With PBEsol on r²SCAN+rVV10 geometries, we obtain for a polar o-phase (Pca21) HfO$_{2}$ (001) film with 6 layers of metal ions and vacuum on both sides (P along [001], 1×2 supercell, 2 each of OH⁻ on the (+) polar surface and H⁺ on the (−) polar surface, Hf-site doping with 2 Al plus 1 O vacancy per 52 Å² supercell, Al in cation layer 1 counted from the (−) surface) (remark: not checked against measurements; sensitive to the arrangement of H) a change in E$_{vac}$(positive polar face) − E$_{vac}$(negative polar face) due to doping of -0.27 eV. Calculations on a polar o-phase (Pca21) HfO$_{2}$ (001) film with 6 layers of metal ions and vacuum on both sides (1×2 slab, polar c axis, OH⁻ and H⁺ adsorbed on the positive and negative faces respectively (2 each), 2 Sc-for-Hf substitution and 1 O vacancy, counts per 52 Å² cell, dopants mid-slab) with LDA on r²SCAN+rVV10 geometries (remark: not checked against measurements; sensitive to the arrangement of H; its sign can depend on which middle layer the dopants took) yield a change in E$_{vac}$(positive polar face) − E$_{vac}$(negative polar face) due to doping of -1.38 eV. With r²SCAN+rVV10, we obtain for a polar o-phase (Pca21) Hf$_{0.5}$Zr$_{0.5}$O$_{2}$ (001) film with 6 layers of metal ions and vacuum on both sides (polar axis c, Hf and Zr in alternate planes, 1×2 cell, with 2 × (OH⁻ added on the positive face and H⁺ added on the negative face), doped with 1 Si for Hf per 53 Å² cell, dopants in the middle layers) (remark: not checked against measurements; the doped film is only metastable; sensitive to the arrangement of H; its sign can depend on which middle layer the dopants took) a change in E$_{vac}$(positive polar face) − E$_{vac}$(negative polar face) due to doping of 1.11 eV. Calculations on a polar o-phase (Pca21) HfO$_{2}$ (001) film with 6 layers of metal ions and vacuum on both sides (P along [001], 1×2 supercell, 2 each of OH⁻ on the (+) polar surface and H⁺ on the (−) polar surface, Hf-site doping with 2 La plus 1 O vacancy per 52 Å² supercell, La in cation layer 1 counted from the (−) surface) with LDA on r²SCAN+rVV10 geometries (remark: not checked against measurements; includes a lasting rearrangement of the host; sensitive to the arrangement of H) yield a change in E$_{vac}$(positive polar face) − E$_{vac}$(negative polar face) due to doping of 0.43 eV. Calculations on a polar o-phase (Pca21) Hf$_{0.5}$Zr$_{0.5}$O$_{2}$ (001) film with 6 layers of metal ions and vacuum on both sides (polar axis c, Hf and Zr in alternate planes, 1×2 cell, with 2 × (OH⁻ added on the positive face and H⁺ added on the negative face), doped with 2 La for Hf and 1 O vacancy per 53 Å² cell, dopants in the outermost cation layer at the polarization's positive face) with PBEsol on r²SCAN+rVV10 geometries (remark: not checked against measurements; includes a lasting rearrangement of the host; sensitive to the arrangement of H) yield a change in E$_{vac}$(positive polar face) − E$_{vac}$(negative polar face) due to doping of -0.34 eV. Calculations on a polar o-phase (Pca21) Hf$_{0.5}$Zr$_{0.5}$O$_{2}$ (001) film with 6 layers of metal ions and vacuum on both sides (polar axis c, Hf and Zr in alternate planes, 1×2 cell, with 2 × (OH⁻ added on the positive face and H⁺ added on the negative face), doped with 2 Gd for Hf and 1 O vacancy per 53 Å² cell, dopants in the outermost cation layer at the polarization's positive face) with r²SCAN+rVV10 (remark: not checked against measurements; includes a lasting rearrangement of the host; sensitive to the arrangement of H) yield a change in E$_{vac}$(positive polar face) − E$_{vac}$(negative polar face) due to doping of 0.02 eV. Calculations on a polar o-phase (Pca21) HfO$_{2}$ (001) film with 6 layers of metal ions and vacuum on both sides (P along [001], 1×2 supercell, 2 each of OH⁻ on the (+) polar surface and H⁺ on the (−) polar surface, Hf-site doping with 2 Dy plus 1 O vacancy per 52 Å² supercell, Dy in cation layer 1 counted from the (−) surface) with r²SCAN+rVV10 (remark: not checked against measurements; sensitive to the arrangement of H) yield a change in E$_{vac}$(positive polar face) − E$_{vac}$(negative polar face) due to doping of -0.10 eV. With r²SCAN+rVV10, we obtain for a polar o-phase (Pca21) HfO$_{2}$ (001) film with 6 layers of metal ions and vacuum on both sides (polar axis ∥ c, per 1×2 cell of 52 Å²: 2 OH⁻ on the positive face, 2 H⁺ on the negative face, 2 Nd-for-Hf substitutions, 1 O vacancy, with Nd in the surface cation layer at the positive end of the polarization) (remark: not checked against measurements; sensitive to the arrangement of H) a change in E$_{vac}$(positive polar face) − E$_{vac}$(negative polar face) due to doping of -0.40 eV. Calculations on a polar o-phase (Pca21) HfO$_{2}$ (001) film with 6 layers of metal ions and vacuum on both sides (P along [001], 1×2 supercell, 2 each of OH⁻ on the (+) polar surface and H⁺ on the (−) polar surface, Hf-site doping with 2 Lu plus 1 O vacancy per 52 Å² supercell, Lu in cation layer 1 counted from the (−) surface) with r²SCAN on r²SCAN+rVV10 geometries (remark: not checked against measurements; sensitive to the arrangement of H) yield a change in E$_{vac}$(positive polar face) − E$_{vac}$(negative polar face) due to doping of 0.19 eV. Calculations on a polar o-phase (Pca21) ZrO$_{2}$ (001) film with 6 layers of metal ions and vacuum on both sides (polar c direction, each 53 Å² 1×2 cell carrying 2 OH⁻ on its positive polar surface and as many H⁺ on its negative one, with 1 Si in place of Zr in the outermost cation plane on the negative side) with r²SCAN on r²SCAN+rVV10 geometries (remark: not checked against measurements; sensitive to the arrangement of H) yield a change in E$_{vac}$(positive polar face) − E$_{vac}$(negative polar face) due to doping of -0.96 eV. With r²SCAN+rVV10, we obtain for a polar o-phase (Pca21) HfO$_{2}$ (001) film with 6 layers of metal ions and vacuum on both sides (1×2 slab, polar c axis, OH⁻ and H⁺ adsorbed on the positive and negative faces respectively (2 each), 2 Sm-for-Hf substitution and 1 O vacancy, counts per 52 Å² cell, dopants mid-slab) (remark: not checked against measurements; the doped film is only metastable; sensitive to the arrangement of H; its sign can depend on which middle layer the dopants took) a change in E$_{vac}$(positive polar face) − E$_{vac}$(negative polar face) due to doping of -1.46 eV.